DFT results

Formula & Space group & System & Method & Result \\
\hline
CdAs$_2$ & I4$_1$22 & temperature: 300, doping: 18 & a relaxation time of 10 fs in r²SCAN with spin-orbit coupling & maximum n-type power factor at 300 K (τ = 10 fs) 5.0 μW/(cm K²); p-type PF_max (300 K, τ = 10 fs) 12.3 μW/(cm K²) \\
CdSr$_2$Cl$_4$F$_2$ & P$\bar{4}$m2 & - & rev-vdW-DF2 & net magnetic moment μ 0.0 Bohr magnetons per atom \\
Cu$_3$LiNa$_2$Se$_3$ & Imm2 & - & HSE & cell volume per atom 18 Å³ per atom \\
kyanite-type Al$_2$GeO$_5$ & - & - & r²SCAN & DOS effective mass of electrons m$_{de}$ 0.43 m₀; smallest principal value of the conduction-band effective mass tensor 0.43 m₀; heaviest principal electron mass 0.44 m₀; interband spacing to the next-higher band at the electron band edge 1.91 eV; m*$_{DOS}$,h 4.87 m₀; hole effective mass in the lightest direction 1.57 m₀ \\